First-principles data

Compound, Symmetry, System, Theory, Remark, Result
subsurface interstitial Cl under the W(110) surface, -, "1.8 Cl atoms/nm², most stable site 2.15 to 4.3 Å deep", rev-vdW-DF2, "this method missed its lab check on pure metals; metastable, as a structure with a displaced host atom lies over 1 eV lower", "chlorine incorporation energy for μ_Cl = E(HCl) − ½ E(H2) (gas-phase references, negative if exothermic) 8.13 eV"
copper (Cu), "Fm-3m, no. 225", "(100) cleavage through a layer of substitutional Y on Cu sites, Y coverage 3.92 atoms nm⁻² or 1 per 4 primitive 1×1 cells, no net cell charge, cleavage through a 1.79 Å interlayer gap", RPBE on rescaled r²SCAN geometries, not checked against measurements, "change in work of separation per Y solute atom vs. the undoped crystal, without surface relaxation -0.44 eV; maximum traction under rigid separation (estimated at the r2SCAN peak-traction opening) 15.3 GPa; peak traction change Δσ_max/σ_max,0 relative to the pure crystal (estimated at the r²SCAN peak opening) -16.1 %"
interstitial oxygen near the interface between SiO2 and Si(110), -, "1.7 Å into the Si from interface 1, bonded to 2 Si at charge 0, bonded to 2 Si at charge -2", HSE06, one site in one model; the defect moves or rebonds away from this site, "net spin moment of the cell at charge 0 0.00 Bohr magnetons; distance from the O atom to its nearest bonded neighbor, Si, in the 0 charge state 1.623 Å; IAO charge of the O atom, charge state 0 -0.91 e"
amorphous HfO2 with 6.7 F atoms/nm², -, "C atom (bonded to H and 2 C) of intact adsorbed acetylacetone (enol), 0.84 nm⁻² coverage", r²SCAN ΔSCF on r²SCAN+rVV10 geometries, "not checked against measurements; one small patch, and a learned potential made the glass; the surface is metastable, as it has a lower form", "chemical shift ΔE_b of the C 1s photoelectron line, taking C attached to H and 2 other C in gaseous acetylacetone as zero 0.84 eV; initial-state part of the C 1s shift (relative to C bonded to H and 2 C in gaseous Hacac) 1.90 eV; final-state (screening) part of the C 1s shift (relative to C bonded to H and 2 C in gaseous Hacac) -1.06 eV"
the reaction CH3OH* → CH3O* + H* on Mo(110) precovered with 8.9 Cl per nm², -, 1.12 nm² cell, optB88-vdW//rev-vdW-DF2, the same calculation in rev-vdW-DF2 missed its lab check on clean surfaces' barriers, activation energy from the adsorbed reactant 0.82 eV; TS energy vs. gas-phase reactant 0.56 eV
2H-aluminium nitride, -, "S_N–Sc_Al, lowest-energy structure taken separately for each charge", r²SCAN, not checked against measurements, (+1/0) level relative to the valence band maximum 4.30 eV; pressure coefficient of the energy separation from the VBM up to the (+1/0) level 7 meV/GPa; d[E_C − ε(+1/0)]/dP 35 meV/GPa
rutile titanium(IV) oxide, -, "Cu_Ti defect, spin state with total moment 2 μB for defect charge -1 and 1 μB for defect charge -2", HISS, "depends on the cell's size; such barriers missed their lab check, and real ones can be far lower", Marcus barrier for conduction-band electron capture by the -1 charge state 1.15 eV
4H-SiC, P63mc, "Cl on C's site next to P on C's site, 4H polytype, charge -1, spin 1/2, on the hexagonal site of C and the quasi-cubic site of C, about C1 symmetry", DD-PBE0 on HSE06 geometries, probably depends on the cell's size, net spin magnetization summed over all C sites 0.28 electrons; net spin magnetization summed over all Cl sites 0.02 electrons; net spin magnetization summed over all P sites 0.00 electrons; net spin magnetization summed over all Si sites 0.69 electrons
vapor-phase conversion of RuCl4 to Ru(CH3N(CH3)NH)Cl3 by protonolysis with (CH3)2NNH2 (byproduct HCl), -, -, transition-state theory with Eckart tunneling on ωB97M-V//ωB97X-D3(BJ), "this method missed its lab check on rates; in ωB97M-V at 300 °C it's limited by collisions, so only an upper bound; a ground state's spin is unsure; overstated, as the saddle lies below the reactants", base-10 logarithm of the high-pressure-limit probability of reaction per collision at 100 °C 0.0; base-10 logarithm of the high-pressure-limit probability of reaction per collision at 200 °C 0.0; base-10 logarithm of the high-pressure-limit probability of reaction per collision at 300 °C -0.2; base-10 logarithm of the high-pressure-limit probability of reaction per collision at 400 °C -0.8
zero-bias MIM junction of FE ZrO2(001) (Pca2_1) with W(110) on both sides, -, "8 cation planes thick, bcc W strained to fit the film, abrupt single-domain model, polarization counted from cubic fluorite, with 1/2 O removed and 1/2 F added for each outermost cation at its top interface, polarized toward the top interface, planes counted from the interface that the polarization points away from", r²SCAN+rVV10, not checked against measurements, local cation–anion polar displacement normal to the interface at cation plane 2 0.26 Å; local cation–anion polar displacement normal to the interface at cation plane 3 0.28 Å; local cation–anion polar displacement normal to the interface at cation plane 4 0.29 Å; local cation–anion polar displacement normal to the interface at cation plane 5 0.29 Å; local cation–anion polar displacement normal to the interface at cation plane 6 0.30 Å; local cation–anion polar displacement normal to the interface at cation plane 7 0.29 Å
"m-ZrO2(001), clean surface", -, "etch step *OH + *OH → *O + H2O(g) (H2O forming from OH and a neighbouring OH; once the site has reacted with 2 HBr), A = 1.07 nm² per surface cell", HSE06-D3(BJ)//r²SCAN+rVV10, "not checked against measurements; the initial surface may have a lower form; the surface is metastable, as it has a lower form", ΔE_rxn including desorption of the products 1.31 eV
FE Hf0.5Zr0.5O2(111) (Pca2_1) between (111)-oriented platinum plates with no voltage across them, -, "monodomain ordered-alloy ferroelectric 8 cation layers thick, fcc Pt constrained to its in-plane lattice, abrupt interfaces, polarization with respect to Fm-3m fluorite", RPBE on r²SCAN+rVV10 geometries, the same calculation in r2SCAN+rVV10 missed its lab check; an electrode reconstructed; includes any change in the interface's bonding, electron barrier with polarization pointing away from the electrode minus that with it pointing toward the electrode 0.02 eV